Simulation summary

Crystal; Symmetry; System; Functional; Remark; Result
alpha-quartz SiO2; P3221; F on O's site next to interstitial H, net spin 1 μB at charge +1 and 0 μB at charge 0; DFT-HSE06; "one charge is never the lowest (negative U); such energies were too low in their lab check"; "vertical PL energy, conduction band electron captured by the defect at q = +1 2.63 eV; vertical optical ionization energy, hole to the valence band, initial charge state +1 5.19 eV"
hydroxyl-terminated monoclinic HfO2(-111) with 2.3 terminal and 2.3 bridged OH per nm²; -; "band of the C-C stretch of CH bonded to two C and Hf (the lower in wavenumber of 2 such; 2 modes per cell) at the reacting site after the step O-H* + HfCp2Cl2 → O-Hf(C5H5)2Cl* + HCl, 1.3 nm² cell"; r2SCAN+rVV10; the product may have lower forms; "average length of the stretching bonds 1.415 angstrom; bond-parallel Cartesian force constant k∥ between the two bonded atoms 29.1 eV/Å²"